Simulation summary

Compound	Space group	Case	Theory	Result
Ge$_5$Si$_7$	P3m1	+2% uniaxial strain along [1-100], other dimensions held	DFT (PBEsol)	mean nearest-neighbour distance 2.399 Å; minimum first-shell coordination distance d$_{min}$ of Si 2.375 Å; longest Si–X distance (X = first-shell neighbor) 2.425 Å
Sr$_2$CaF$_6$	Immm	+3.6% biaxial strain in the (001) plane, other dimensions held	DFT (PBEsol)	mean nearest-neighbour distance 2.445 Å; minimum first-shell coordination distance d$_{min}$ of F 2.402 Å; longest F–X distance (X = first-shell neighbor) 3.090 Å
CoNiSi$_4$	P4/mmm	+1.5% biaxial strain in the (001) plane, other dimensions held	DFT (PBE)	mean nearest-neighbour distance 2.351 Å; minimum first-shell coordination distance d$_{min}$ of Co 2.347 Å; longest Co–X distance (X = first-shell neighbor) 2.347 Å
YSc2In2N5	Cm	-3% biaxial strain in the (001) plane, other dimensions held	DFT (PBE)	mean nearest-neighbour distance 2.246 Å; minimum first-shell coordination distance d$_{min}$ of N 2.215 Å; longest N–X distance (X = first-shell neighbor) 2.462 Å
GaB$_3$SbAs$_3$	R3m	on the lattice of GaB3SbP3	DFT (PBEsol)	mean nearest-neighbour distance 2.097 Å; average nearest-neighbor distance at the 4-coordinate As site 2.112 Å
B$_3$AlP$_2$Sb$_2$	Amm2	+1.8% shear strain between [100] and [010]	DFT (r2SCAN)	mean nearest-neighbour distance 2.131 Å; minimum first-shell coordination distance d$_{min}$ of Al 2.301 Å; longest Al–X distance (X = first-shell neighbor) 2.515 Å
β-silicon nitride	-	+2% biaxial strain in the (10-10) plane, other dimensions held	DFT (PBE)	mean nearest-neighbour distance 1.762 Å; minimum first-shell coordination distance d$_{min}$ of Si 1.757 Å; longest Si–X distance (X = first-shell neighbor) 1.777 Å
HfZr$_2$Ti$_2$N$_5$	R3m	+1.5% biaxial strain in the (0001) plane, other dimensions held	DFT (PBEsol)	mean nearest-neighbour distance 2.213 Å; minimum first-shell coordination distance d$_{min}$ of N 2.156 Å; longest N–X distance (X = first-shell neighbor) 2.303 Å
CoCu$_3$	Cmmm	+3% biaxial strain in the (001) plane, other dimensions held	DFT (PBEsol)	mean nearest-neighbour distance 2.446 Å; minimum first-shell coordination distance d$_{min}$ of Cu 2.446 Å; longest Cu–X distance (X = first-shell neighbor) 2.596 Å
lead metastannate	Pm-3m	on the lattice of PbTiO3	DFT (PBEsol)	mean nearest-neighbour distance 2.123 Å; average nearest-neighbor distance at the 6-coordinate Sn site 1.961 Å
PbSrHf$_2$O$_6$	Fm-3m	on the lattice of PbSrTi2O6	DFT-LDA	mean nearest-neighbour distance 2.099 Å; average nearest-neighbor distance at the 6-coordinate Hf site 1.938 Å
BiScSe$_2$Te	-	sheet	DFT (PBE)	mean nearest-neighbour distance 2.793 Å; thickness d from the bottommost to the topmost atom 7.018 Å; a 4.129 Å; cell parameter along the b axis 7.236 Å; average nearest-neighbor distance at the 6-coordinate Sc site 2.887 Å
SnSiO$_4$	P2$_1$	+1.5% uniaxial strain along [001], other dimensions held	DFT (PBEsol)	mean nearest-neighbour distance 1.677 Å; minimum first-shell coordination distance d$_{min}$ of O 1.614 Å; longest O–X distance (X = first-shell neighbor) 1.641 Å
B$_4$N$_3$P	R-3m	+3% shear strain between [1-100] and [11-20]	r²SCAN+D3(BJ)	mean nearest-neighbour distance 1.502 Å; minimum first-shell coordination distance d$_{min}$ of B 1.443 Å; longest B–X distance (X = first-shell neighbor) 1.500 Å
MoSSe	-	sheet, +2% biaxial strain in its plane	DFT (PBEsol)	mean nearest-neighbour distance 2.444 Å; thickness d from the bottommost to the topmost atom 3.455 Å; minimum first-shell coordination distance d$_{min}$ of S 2.395 Å; longest S–X distance (X = first-shell neighbor) 2.410 Å
In$_6$As$_3$SbP$_2$	P31m	-3% uniaxial strain along [0001], other dimensions held	DFT (PBEsol)	mean nearest-neighbour distance 2.572 Å; minimum first-shell coordination distance d$_{min}$ of As 2.602 Å; longest As–X distance (X = first-shell neighbor) 2.616 Å
GeHfO$_3$	Pm-3m	on the lattice of GeTiO3	DFT (PBEsol)	mean nearest-neighbour distance 2.078 Å; average nearest-neighbor distance at the 6-coordinate Hf site 1.919 Å
Mg$_2$CrSeO$_8$	Amm2	on the lattice of Mg2CrMoO8	DFT (PBEsol)	mean nearest-neighbour distance 1.722 Å; average nearest-neighbor distance at the 4-coordinate Se site 1.670 Å
RbKCa$_2$F$_6$	Fm-3m	+3% uniaxial strain along [001], other dimensions held	DFT (r2SCAN)	mean nearest-neighbour distance 2.419 Å; minimum first-shell coordination distance d$_{min}$ of K 3.142 Å; longest K–X distance (X = first-shell neighbor) 3.189 Å
Sc$_4$GaN$_5$	R3m	on the lattice of In4GaN5	DFT (PBEsol)	mean nearest-neighbour distance 2.097 Å; average nearest-neighbor distance at the 4-coordinate Sc site 2.133 Å
KLaHf2Se6	P4/mmm	on the lattice of KLaRu2Se6	DFT (PBE)	mean nearest-neighbour distance 2.667 Å; average nearest-neighbor distance at the 6-coordinate Hf site 2.497 Å
VWTe$_4$	-	sheet, on the lattice of TaWTe4	DFT (PBEsol)	mean nearest-neighbour distance 2.688 Å; thickness d from the bottommost to the topmost atom 3.577 Å; average nearest-neighbor distance at the 6-coordinate V site 2.684 Å
Sr2HfTiO6	I4/m	+3% biaxial strain in the (001) plane, other dimensions held	DFT (PBEsol)	mean nearest-neighbour distance 2.136 Å; minimum first-shell coordination distance d$_{min}$ of O 1.956 Å; longest O–X distance (X = first-shell neighbor) 2.099 Å
TaSiC$_2$	P3m1	-3.6% uniaxial strain along [0001], other dimensions held	DFT (PBEsol)	mean nearest-neighbour distance 1.926 Å; minimum first-shell coordination distance d$_{min}$ of C 1.834 Å; longest C–X distance (X = first-shell neighbor) 2.107 Å
Ag$_2$Cu$_2$Al	R3m	+1.6% biaxial strain in the (0001) plane, other dimensions held	DFT (PBEsol)	mean nearest-neighbour distance 2.621 Å; minimum first-shell coordination distance d$_{min}$ of Cu 2.521 Å; longest Cu–X distance (X = first-shell neighbor) 2.824 Å
RuRhCo6	Pmm2	+5.4% shear strain between [010] and [001]	DFT (PBEsol)	mean nearest-neighbour distance 2.398 Å; minimum first-shell coordination distance d$_{min}$ of Ru 2.484 Å; longest Ru–X distance (X = first-shell neighbor) 2.605 Å
lanthanum dialuminide	Fd-3m	on the lattice of ScAl2	DFT (PBEsol)	mean nearest-neighbour distance 2.814 Å; average nearest-neighbor distance at the 16-coordinate La site 3.155 Å
cubic STO	-	+3% biaxial strain in the (001) plane, other dimensions held	DFT (PBEsol)	mean nearest-neighbour distance 2.141 Å; minimum first-shell coordination distance d$_{min}$ of Sr 2.796 Å; longest Sr–X distance (X = first-shell neighbor) 2.837 Å
indium(III) sulfide	-	sheet	DFT (PBE)	mean nearest-neighbour distance 2.602 Å; thickness d from the bottommost to the topmost atom 6.065 Å; a 3.844 Å; average nearest-neighbor distance at the 6-coordinate In site 2.698 Å
Ta2W3	Fmmm	+2.4% biaxial strain in the (010) plane, other dimensions held	DFT (PBEsol)	mean nearest-neighbour distance 2.781 Å; minimum first-shell coordination distance d$_{min}$ of Ta 2.802 Å; longest Ta–X distance (X = first-shell neighbor) 2.848 Å
α-nickel monosulfide	-	+1.5% uniaxial strain along [1-100], other dimensions held	DFT (PBE)	mean nearest-neighbour distance 2.382 Å; minimum first-shell coordination distance d$_{min}$ of Ni 2.382 Å; longest Ni–X distance (X = first-shell neighbor) 2.596 Å
Ge$_5$SiN$_8$	I-4	+3% biaxial strain in the (001) plane, other dimensions held	DFT (PBE)	mean nearest-neighbour distance 1.849 Å; minimum first-shell coordination distance d$_{min}$ of Si 1.792 Å; longest Si–X distance (X = first-shell neighbor) 1.792 Å